We ran DFT-HSE06 on a pair made of a carbon-for-silicon substitution and a gallium-for-silicon substitution in alpha-quartz SiO₂ (P3₂21, trigonal) (charge 0, spin 1/2, about C1 symmetry, nucleus: O with 1 Si at 1.66 Å, with the most spin) and found that its Fermi contact hyperfine coupling a_iso of ¹⁷O is -37.9 MHz, its anisotropic part b of the ¹⁷O hyperfine interaction (A∥ = a_iso + 2b) is -135 MHz, its electric quadrupole interaction constant eQV_zz/h of O-17 is -15.9 MHz, its η_EFG is 0.47, its site spin magnetisation (Voronoi-cell integration) is 0.932 electrons and its N_s↑ − N_s↓ in the atom's PAW sphere is 0.012 electrons.